- CdMg6S7 (#160): OFR2 mean electron mass 0.29 electron masses
- AlSCl (#156), ε = +1.5% along [1-100], all other strain components zero: PET-OMAD-S+D3(BJ) (machine-learned potential) energy relative to the unstrained cell 1.365 meV/atom, uniaxial stress, positive in tension 1.323 GPa
- KNaBaSn (#216): DFT (PBEsol) lowest optical phonon at the zone centre (negative if imaginary) 83.73 cm⁻¹
- Rh3Ir (#221): TPSS volume 13.9 Å³ per atom
- Ba2CoIn (#160): r2SCAN meta-GGA volume 40.2 Å³ per atom
- Pb2SnCl6 (R-3m): r²SCAN+rVV10 volume 30.0 Å³ per atom
- In2ScTi5Ag4 (I4/mmm): HISS computed band gap 0.00 eV
- Cu2Al3 (P-3m1), +2% uniaxial strain along [11-20]: HSE06 hybrid DFT lowest optical phonon at the zone centre (negative if imaginary) 110.2 cm⁻¹